Calculated properties

r2SCAN+rVV10 gives a cubic Sc$_2$ZnO$_4$(100) slab in Fd$\bar{3}$m, cubic (remark: may be polar) a surface energy of 1.93 J/m2.